Task: estimate the r2SCAN+U with the gap of HSE06, with independent particles result for Sr2V3O9 [Cc] (gap: HSE06, wavelength: 193, period: 100, width: 30, height: 200).
Answer: film RI at 193 nm 2.29 and k (film, λ = 193 nm) 1.10

Task: estimate the PBEsol, with independent particles result for La3Te2S [P-3m1] (gap: HSE06, wavelength: 193, period: 100, width: 30, height: 150).
Answer: film RI at 193 nm 1.89 and k (film, λ = 193 nm) 2.06

Task: estimate the r2SCAN, with independent particles result for C14 ReBe2 (gap: HSE06, wavelength: 193, period: 100, width: 30, height: 150).
Answer: film RI at 193 nm 1.57 and k (film, λ = 193 nm) 1.98

Task: estimate the r2SCAN, with independent particles result for MnRuAs [P-62m] (gap: HSE06, wavelength: 193, period: 100, width: 30, height: 150).
Answer: film RI at 193 nm 1.88 and k (film, λ = 193 nm) 1.82